Computed values

formula  space group  system  functional  remark  ΔE relative to Pm-3m [meV per atom]
bcc Sb  -  -  MACE-MPA-0 (machine-learned potential)  doubtful: it includes the strain energy of another functional's geometry  187.2
cubic PbTiO3  -  Pmmm initial structure  LDA  doubtful: it includes the strain energy of another functional's geometry  0.07
hexagonal YAlO3  P63/mmc  -  LAK  doubtful: it includes the strain energy of another functional's geometry  -21.63
β-tin Si  -  -  GGA-PBE  doubtful  -48.54
tetragonal BaTiO3  P4mm  -  r²SCAN  doubtful: it includes the strain energy of another functional's geometry  -2.63
WO3  P4/nmm  -  GGA-PBE  -  -23.49
cubic BaSnO3  -  R3m before relaxation  PW91  doubtful: it includes the strain energy of another functional's geometry  -0.32
cubic BaZrO3  No. 221  P4mm before relaxation  SevenNet-0 (machine-learned potential)  -  0.00
PbZrO3  No. 99  -  revTPSS  -  -33.30
N-phase NaNbO3  -  -  LDA  -  -41.60
BaPbO3  Imma  started as C2/m  PW91  doubtful: it includes the strain energy of another functional's geometry  -26.95
Sn  Pm-3m  started as R-3m  GFN1-xTB (tight binding)  -  -16.32
PbHfO3  No. 99  -  revPBE  doubtful: it includes the strain energy of another functional's geometry  -19.91
rhombohedral KNbO3  No. 160  -  GGA-PBEsol  -  -6.14